Simulation summary

InGa7Se6S2 (P3m1)
functional: HSE06+D3(BJ)
calculated E_g: 1.8 eV

Pb4SnSe5 (R-3m)
functional: DD-PBE0
calculated E_g: 0.3 eV

FrCdCl3 (No. 221)
functional: DD-RSH-CAM
calculated E_g: 4.8 eV

TaMoC2 (No. 174), fixed TaNbC2 cell
functional: SCAN
calculated E_g: 0.0 eV

Hf3S3SeTe2 (No. 157)
functional: HSE06+D3(BJ)
calculated E_g: 0.5 eV

4H-Ge, -2.4% uniaxial strain parallel to [11-20]
functional: GW (G0W0@HSE06)
calculated E_g: 0.7 eV

YAuO2 (No. 166)
functional: HSE
calculated E_g: 3.7 eV

La5YSc2O12 (P1)
functional: DD-RSH-CAM
calculated E_g: 7.0 eV

K4SiGeP4 (No. 23), +2% uniaxial strain parallel to [001]
functional: HSE
calculated E_g: 1.9 eV

NbRuIrCu (Pmmm)
functional: HSEsol
calculated E_g: 0.0 eV

FrTlBr2 (No. 166)
functional: r²SCAN
calculated E_g: 3.5 eV

CrNb2CN2 (Immm)
functional: LDA (VWN)
calculated E_g: 0.0 eV

Ti6N (No. 162), (0001) plane strained biaxially by +1%
functional: GGA-PBEsol
calculated E_g: 0.0 eV

Ca2Ni3Au (No. 166)
functional: HSE
calculated E_g: 0.0 eV

PtIn2 (Fm-3m), +3% shear strain between [110] and [001]
functional: HSEsol
calculated E_g: 0.0 eV

CuTl3As2Se2 (No. 115), fixed CuIn3As2Se2 cell
functional: SCAN0
remark: doubtful: the k-mesh, or the interpolation on it, may be too coarse
calculated E_g: 0.4 eV